{"formula": "Ge2BiSbTe5", "sg": "Cm", "xc": "DFT-HSE06", "remark": "doubtful: it includes the strain energy of another functional's geometry", "mixing energy relative to Ge2Sb2Te5 and Ge2Bi2Te5 in the Cm structure [meV atom⁻¹]": 1.182}